DFT results

Formula	System	Theory	Remark	Greatest depth of the Kr (below the host's highest atom, negative above it) [Å]	Closest approach of the projectile to any F atom [Å]	Closest approach of the projectile to any Hf atom [Å]	Closest approach of the projectile to any O atom [Å]
fluorinated monoclinic HfO2(-111) surface with 18.3 F atoms per nm²	one impact of a neutral 25 eV Kr atom, θ_i = 0°, b = 1.14 Å from F at +1.0 Å and 1.30 Å from Hf at −0.5 Å relative to the top, T_slab = 0 K	r²SCAN molecular dynamics	one trajectory, not a mean	-0.52	1.93	2.05	2.23